Within r2SCAN+rVV10, a single W adatom on the W_0.75Pb_0.25 surface alloy on W(110) (alloyed in the top layer only) (remark: the adatom is metastable, as it's lower once it enters or rearranges the surface; the added element's arrangement is assumed) is found to have a distance to the nearest W atom (at its lowest site) of 2.48 Å, a height above the clean surface's outermost atom (at its lowest site) of 1.01 Å, a Bader charge (at its lowest site) of -0.20 e and a magnitude of its Hirshfeld spin moment (at its lowest site) of 0.00 μB.